Computed values

HfZrNbN₃ (space group Imm2), (010) surface plane, 6.8 Å slab / r²SCAN / electronic DOS in a window of about ±0.2 eV centered on the Fermi energy: 0.330 states/eV per atom
WC-type MoN (space group P-6m2) / GGA-PBEsol / electronic DOS in a window of about ±0.2 eV centered on the Fermi energy: 0.526 states/eV per atom / average band velocity magnitude at E_F: 6.464 10⁵ m/s
ZrN, (10-10) film, about 8 Å thick, with Hf for the outermost Zr / LDA / electronic DOS in a window of about ±0.2 eV centered on the Fermi energy: 0.388 states/eV per atom
Ru₂CoNi (space group Pmmm) / r2SCAN+rVV10 / electronic DOS in a window of about ±0.2 eV centered on the Fermi energy: 1.083 states/eV per atom / average band velocity magnitude at E_F: 3.846 10⁵ m/s / spin polarisation near the Fermi level: -8.69 % / maximum atom-resolved spin moment: 1.447 Bohr magnetons
TiNb₂CN₂ (space group I4mm) / rev-vdW-DF2 / electronic DOS in a window of about ±0.2 eV centered on the Fermi energy: 0.407 states/eV per atom
bcc Fe (space group Im3̄m), (111) surface plane, 7.2 Å slab / AM05 / electronic DOS in a window of about ±0.2 eV centered on the Fermi energy: 1.241 states/eV per atom / spin polarisation near the Fermi level: 4.28 % / maximum atom-resolved spin moment: 2.931 Bohr magnetons
MoReS₄ (space group Cm) / GGA-PBE / electronic DOS in a window of about ±0.2 eV centered on the Fermi energy: 0.439 states/eV per atom
NiFe (space group P6̄m2), (112̄0) surface plane, 7.4 Å slab / GGA-PBEsol / electronic DOS in a window of about ±0.2 eV centered on the Fermi energy: 1.037 states/eV per atom / spin polarisation near the Fermi level: -73.59 % / maximum atom-resolved spin moment: 2.916 Bohr magnetons
TiGeSi (space group Fdd2) / r²SCAN / electronic DOS in a window of about ±0.2 eV centered on the Fermi energy: 0.342 states/eV per atom
MnP-type NiSi (space group Pnma), (001) surface, 14.0 Å film / r²SCAN / electronic DOS in a window of about ±0.2 eV centered on the Fermi energy: 0.413 states/eV per atom
TiCrN₂ (space group P4/mmm) / GGA-PBEsol / electronic DOS in a window of about ±0.2 eV centered on the Fermi energy: 0.407 states/eV per atom / average band velocity magnitude at E_F: 4.840 10⁵ m/s / spin polarisation near the Fermi level: 6.46 % / maximum atom-resolved spin moment: 2.018 Bohr magnetons
rutile-type RuO₂, (001) surface plane, 7.7 Å slab / optB88-vdW / electronic DOS in a window of about ±0.2 eV centered on the Fermi energy: 0.524 states/eV per atom
Pt2GeSi (space group Pmc21), (010) surface, 18.0 Å film / GGA-PBE (remark: doubtful) / electronic DOS in a window of about ±0.2 eV centered on the Fermi energy: 0.366 states/eV per atom
Ti2GeSi3 (space group C2) / GGA-PBEsol / electronic DOS in a window of about ±0.2 eV centered on the Fermi energy: 0.367 states/eV per atom
Hf2ZrTi2N5 (space group Imm2), (010) surface, 4.4 Å film / LDA / electronic DOS in a window of about ±0.2 eV centered on the Fermi energy: 0.558 states/eV per atom
bcc K, (110) surface plane, 11.1 Å slab / LDA / electronic DOS in a window of about ±0.2 eV centered on the Fermi energy: 0.809 states/eV per atom
LiCuSn₂ (space group P3̄m1), (112̄0) surface plane, 4.2 Å slab / GGA-PBE (remark: doubtful) / electronic DOS in a window of about ±0.2 eV centered on the Fermi energy: 0.242 states/eV per atom
Ti (space group Fm-3m), (001) surface, 6.1 Å film / GGA-PBE / electronic DOS in a window of about ±0.2 eV centered on the Fermi energy: 2.242 states/eV per atom
B1 CdTe / LDA / electronic DOS in a window of about ±0.2 eV centered on the Fermi energy: 0.478 states/eV per atom / average band velocity magnitude at E_F: 5.617 10⁵ m/s
ordered W₀.₅Mo₀.₅Si₂ (space group I4₁/amd), (001) surface plane, 11.7 Å slab / r²SCAN / electronic DOS in a window of about ±0.2 eV centered on the Fermi energy: 0.282 states/eV per atom
PbTiTe₃ (space group R3m), free-standing 2D crystal, 1 monolayer / GGA-PBE / electronic DOS in a window of about ±0.2 eV centered on the Fermi energy: 0.528 states/eV per atom
MnFe (space group P4/mmm), (101) surface, 5.9 Å film / GGA-PBEsol (remark: doubtful) / electronic DOS in a window of about ±0.2 eV centered on the Fermi energy: 2.187 states/eV per atom
Nb2RuPt (space group P4/mmm), (110) surface, 6.0 Å film / r²SCAN / electronic DOS in a window of about ±0.2 eV centered on the Fermi energy: 0.970 states/eV per atom
ordered Ta₀.₅Nb₀.₅N (space group P6̄m2) / GGA-PBEsol (remark: doubtful) / electronic DOS in a window of about ±0.2 eV centered on the Fermi energy: 0.069 states/eV per atom